First-principles data

CuHf2As3 (space group P-4m2) | r²SCAN (remark: without LO-TO splitting) | highest phonon wavenumber at q = 0 (without LO–TO splitting): 218 cm-1